Pt$_3$Ru$_7$ (Amm2), +2.4% strain applied along the [001] axis by PET-MAD-S 1.6 (machine-learned potential) => average volume per atom 14.2 Å^3/atom